| Formula | Space group | Functional | Plasma frequency [eV] | Rms Fermi velocity [×10⁵ m/s] | Resistivity times mean free path [×10⁻¹⁶ Ω m²] | Lowest plasma frequency [eV] | Highest plasma frequency [eV] | Resistivity times mean free path along best axis [×10⁻¹⁶ Ω m²] |
|---|---|---|---|---|---|---|---|---|
| orthorhombic In7Bi3 | #65 | r2SCAN+rVV10 | 6.07 | 9.23 | 13.3 | 5.21 | 6.77 | 10.9 |
| hexagonal Sc3IrGa5 | #189 | r²SCAN | 3.23 | 4.86 | 24.0 | 3.20 | 3.28 | 23.7 |